Calculated properties

Formula & System & Functional & Remark & Result \\
\hline
interstitial hydrogen in low-density amorphous InGaZnO4 (4.75 g/cm³) & defect charge -1, In–H bond of 1.76 Å, H to nearest O 2.71 Å & DFT (r2SCAN) & a learned potential made the glass; this method's wavenumbers just missed their lab check & highest-frequency H vibrational mode (harmonic) 1622 cm⁻¹; q_Bader(H) -0.37 e \\
Si2H6 adsorbed on α-quartz SiO2(0001) with 9.7 geminal silanols per nm² & coverage 0.70 per nm², intact & r2SCAN+rVV10 & - & change in vacuum level on adsorption -0.01 eV \\